Computed values

bare Mo(110) versus methylated amorphous SiO2 (a model of SiOCH), with 2.8 Si-CH3 and 1.4 OH per nm², initial uptake of MoO2Br2 with no inhibitor, precursor gas at 10 Pa / transition-state theory on optB88-vdW//r2SCAN+rVV10 (no better than guessing on published processes) (remark: r2SCAN+rVV10 missed its lab check on sticking probabilities; first steps on ideal surfaces, not a film's selectivity; one patch of a glass that a learned potential made; the slab may have a lower form; this approach missed its lab check on selectivity; uptake on Mo(110) may be too high) / orders of magnitude by which uptake on Mo(110) is faster than on SiOCH at 250 °C 5.6 / orders of magnitude by which uptake on Mo(110) is faster than on SiOCH at 400 °C 5.5 / orders of magnitude by which uptake on Mo(110) is faster than on SiOCH at 550 °C 5.4